DFT results

Formula  Space group  Case  Theory  Remark  Magnetic moment [μB per atom]
CrIr2Ge  Fm-3m  -  r2SCAN meta-GGA  -  1.00
tetragonal CuSO4 (copper(II) sulfate)  I-4, #82  on the lattice of AgSO4  revTPSS  doubtful: the cells may be in different spin or electronic states, so their differences needn't come from the stated change  0.00